Computed values

Mo2As3 (C2/m, #12), +1% uniaxial strain along [001] by CHGNet 0.3.0 (machine-learned potential) => atomic volume 17.7 Å³ per atom
NS3F (Pc, #7) by PBEsol+D3(BJ) => calculated min. direct gap 2.227 eV
Sr2ScRuO6 (P4/mmm, #123) by r²SCAN => atomic volume 12.8 Å³ per atom
LiAgC2 (P-6m2, #187), +3% biaxial strain in the (0001) plane by GGA-PBEsol => atomic volume 17.1 Å³ per atom